Task: estimate the PBE0-D3(BJ) result for the gas-phase reaction Si(NMe2)3(hmds) → Si(NMe2)3 + hmds (hmds: bis(trimethylsilyl)amido).
Answer: r(Si-N), leaving ligand, reactant geometry 1.738 angstrom, summed Wiberg-Mayer bond order to the departing ligand 0.81, relaxed force constant of the bond that breaks 359 N/m, atoms-in-molecules (AIM) charge on the leaving ligand in the reactant -0.79 e and ΔE_elec for dissociation into unrelaxed fragments 510 kJ/mol

Task: estimate the ωB97M-V//ωB97X-D3(BJ) result for the gas-phase abstraction Ir(EtCp)(chd) + H → Ir(cyclo[C(CHCH3)CHCHCHCH])(chd) + H2 (chd: 1,3-cyclohexadiene) (remark: this method missed its lab check on transition metals' reaction enthalpies).
Answer: enthalpy of reaction at 298 K -52.3 kJ/mol, Gibbs free energy of reaction at 100 °C and 1 bar -63.2 kJ/mol, Gibbs free energy of reaction at 200 °C and 1 bar -66.1 kJ/mol, Gibbs free energy of reaction at 300 °C and 1 bar -69.1 kJ/mol and Gibbs free energy of reaction at 400 °C and 1 bar -72.2 kJ/mol

Task: estimate the HSE06 on r²SCAN+rVV10 geometries result for a parallel bilayer of PtSe2 on GaSe in AbbA CaB stacking (sites lettered from the bottom, anions in capitals, strained to a common lattice) (remark: not checked against measurements).
Answer: VBM relative to the vacuum level above (at 0.21 of the way from Γ to K) -5.918 eV, layer-projected weight of the valence band maximum (VBM) on layer 1 from the bottom 46 %, layer-projected weight of the valence band maximum (VBM) on layer 2 from the bottom 54 %, CBM with respect to the top-surface vacuum level (at 0.48 of the distance from Γ to M) -4.178 eV, fraction of the CBM probability density in layer 1 from the bottom 4 % and fraction of the CBM probability density in layer 2 from the bottom 96 %

Q: What does r2SCAN meta-GGA give for bulk diffusion of O in Cu (remark: this method missed its lab check)?
A: The migration barrier of the interstitial O is 0.59 eV.

Task: estimate the transition-state theory on optB88-vdW//r²SCAN+rVV10 result for the reaction O-H* + HfCp(NMe2)3 → O-Hf(C5H5)(NMe2)2* + HNMe2 (HfCp(NMe2)3 = (cyclopentadienyl)tris(dimethylamido)hafnium) at a full inhibitor layer of hexanethiol (bound by HexSH + OH* → C6H13S* + H2O; 4.2 per nm²), less one molecule per cell, on a-HfO2 slab with 6.7 surface OH per nm² (1.19 nm² slab cell, gas phase at 10 Pa) (remark: not checked against measurements; a surface atom is drawn up, over an unknown barrier; an unconfirmed saddle; one patch of a glass that a learned potential made; with estimated vibrations).
Answer: log10 k_fwd (k_fwd in s⁻¹, adsorbed reactant) at 250 °C -8.3

Q: What does HSE06-D3(BJ)//r²SCAN+rVV10 give for the reaction O-SiH2(NEt2)* + H → O-SiH2(NEtCHMe)* + H2 (hydrogen abstraction by a radical; following O-H* + SiH2(NEt2)2 → O-SiH2(NEt2)* + HNEt2; the grafted Si is bonded to one O of the surface) on α-cristobalite SiO2(101) with 4.9 single silanols per nm² (1.63 nm² cell) (remark: not checked against measurements)?
A: The net energy change from isolated reactants to isolated products is -0.37 eV, the E(adsorbed products before desorption) − E(separated reactants) is -0.43 eV and the ΔE_des (gaseous product) is 0.06 eV.

Q: What does CCSD(T)//ωB97X-D3(BJ) give for the gas-phase dissociative ionization e⁻ + ReO → Re + O⁺ + 2 e⁻ (remark: not checked against measurements; some of this molecule's thresholds have a large triples correction; a ground state's spin is unsure; lacks the spin-orbit correction)?
A: The thermodynamic threshold energy at 0 K is 18.38 eV.

Q: What does r²SCAN+rVV10 give for an unsupported (100) nanosheet of 6 cation layers taken from the Pbcn polymorph of GeO2 (isostructural with α-PbO2) (hkl relative to a 4.3 Å × 5.3 Å × 4.8 Å cell, unpassivated) (remark: the same calculation in HSE06 missed its lab check; the k-mesh can miss a band edge)?
A: The ionisation potential from the bulk valence band maximum averaged over the two faces is 9.27 eV.